DFT results

1. sinoite (Si$_{2}$N$_{2}$O), vanadium substituting for Si, overall spin moment 2 μB when the defect charge is -1, 3 μB when it is -2: HISS ΔQ (-1/-2) 2.20 amu^½ Å, maximum atomic displacement between charge states -1 and -2 0.35 Å
2. hexagonal GaN, complex of an interstitial H atom and Sn substituting for Ga, net spin moment: 0 μB for charge +2, 1 μB for charge +1, metastable defect configuration for charge +2: HISS (remark: one charge is never the lowest (negative U); the pair isn't bound at some charges) ΔQ (+2/+1) 4.69 amu^½ Å, maximum atomic displacement between charge states +2 and +1 0.96 Å
3. monoclinic Ga$_{2}$O$_{3}$, complex of a Ga vacancy defect and Mg substituting for Ga, on a 4-coordinated Ga (⟨Ga–O⟩ = 1.84 Å) and a 6-coordinated Ga (⟨Ga–O⟩ = 2.00 Å), M = 1 μB (q = +1) and 2 μB (q = 0), metastable structure at q = +1, 0: DFT-r2SCAN (remark: the same atoms are lower as another defect; may be a broken-symmetry spin state; one charge is never the lowest (negative U); the pair isn't bound at some charges) ΔQ (+1/0) 2.30 amu^½ Å, maximum atomic displacement between charge states +1 and 0 0.15 Å
4. interstitial hydrogen near the interface of nitridated SiO$_{2}$ on 4H-polytype SiC(11-20), d = 2.3 Å from interface 1 into a-SiO$_{2}$, bonding: 1 N (q = +1), 1 Si (q = -1): DFT-HSE06 (remark: one site in one model; its depth differs with its charge; this method missed its lab check; includes rebonding) ΔQ (+1/-1) 6.2 amu^½ Å
5. monoclinic HfO$_{2}$, complex of an interstitial F atom and Ca substituting for Hf, net spin moment: 1 μB for charge -2, 0 μB for charge -3, metastable defect configuration for charge -2: HISS (remark: one charge is never the lowest (negative U)) ΔQ (-2/-3) 3.56 amu^½ Å, maximum atomic displacement between charge states -2 and -3 0.24 Å
6. 2H-MoS$_{2}$, interstitial H atom, overall spin moment 1 μB when the defect charge is 0, 0 μB when it is -1: DFT-r2SCAN ΔQ (0/-1) 1.11 amu^½ Å, maximum atomic displacement between charge states 0 and -1 0.21 Å
7. 4H-SiC (P6$_{3}$mc, no. 186), complex of a C vacancy defect and P substituting for Si, C(k) and Si(k) sites, spin moment 0 μB in the +1 charge state and 1 μB in the 0 charge state, with the +1 state in a metastable geometry: HISS ΔQ (+1/0) 1.81 amu^½ Å, maximum atomic displacement between charge states +1 and 0 0.20 Å
8. h-BN, B vacancy defect, net spin moment: 1 μB for charge -2, 0 μB for charge -3, metastable defect configuration for charge -2: DFT-HSE06 (remark: an unsure charge correction) ΔQ (-2/-3) 4.76 amu^½ Å, maximum atomic displacement between charge states -2 and -3 0.84 Å
9. beta-Si$_{3}$N$_{4}$, complex of Ti substituting for Si and Mg substituting for Si, net spin moment: 0 μB for charge 0, 1 μB for charge -1, metastable defect configuration for charge -1: DD-r2SCAN ΔQ (0/-1) 3.57 amu^½ Å, maximum atomic displacement between charge states 0 and -1 0.64 Å
10. nitrogen substituting for oxygen near the interface of amorphous Al$_{2}$O$_{3}$ on amorphous InGaZn$_{4}$O$_{7}$, 6.4 Å deep in the a-InGaZn$_{4}$O$_{7}$ layer measured from interface 1, bonded to 1 Ga, 1 In and 2 Zn: DFT-HSE06 (remark: one site in one model; a nearby site is lower; a lower state of another sort isn't counted; includes a wider rearrangement of the stack; not converged with the cell's size; this method missed its lab check; includes rebonding) ΔQ (+5/+2) 27.0 amu^½ Å
11. rutile SnO$_{2}$, Ag substituting for Sn, overall spin moment 1 μB when the defect charge is 0, 2 μB when it is -1: DFT-HSE06 ΔQ (0/-1) 1.52 amu^½ Å, maximum atomic displacement between charge states 0 and -1 0.12 Å
12. near-interface H_i at the GaN(1-100)/Si$_{3}$N$_{4}$ interface, d = 4.6 Å from interface 2 into a-Si$_{3}$N$_{4}$, bonding: 1 N (q = +1), 1 Si (q = -1): DFT-HSE06 (remark: one site in one model; one charge is only metastable; this method missed its lab check; includes rebonding) ΔQ (+1/-1) 4.8 amu^½ Å
13. O vacancy near the interface of monoclinic ZrO$_{2}$(001) on amorphous SiO$_{2}$, 2-coordinated site (all Si) in amorphous SiO$_{2}$, 1.9 Å away from interface 2: DFT-HSE06 (remark: one site in one model; a metastable level; not converged with the cell's size; this method missed its lab check; includes rebonding) ΔQ (+2/+1) 21.0 amu^½ Å
14. W on Ga's site near the interface of amorphous HfO2 on amorphous InGa3Zn2O8, 0.9 Å into the amorphous InGa3Zn2O8 from interface 2, at a site bonded to 4 O: DFT-HSE06 (remark: one site in one model; one charge is only metastable; the glass itself may hold the carrier; includes a wider rearrangement of the stack; includes rebonding) ΔQ (+2/0) 18.4 amu^½ Å
15. HfZrO4 (Pc), La on Zr's site next to a vacancy of O, on the O site with 1 Hf + 2 Zr neighbours at a mean 2.11 Å, net spin 0 μB at charge -1 and 1 μB at charge -2: DFT-HSE06 (remark: one charge is never the lowest (negative U)) ΔQ (-1/-2) 2.26 amu^½ Å, maximum atomic displacement between charge states -1 and -2 0.12 Å
16. S on O's site near the interface of amorphous HfO2 on monolayer WS2, 6.0 Å into the amorphous HfO2 from interface 1, at a site bonded to 3 Hf: HSE06+D3(BJ) (remark: one site in one model; a metastable level; this method missed its lab check; includes rebonding) ΔQ (+2/+1) 16.2 amu^½ Å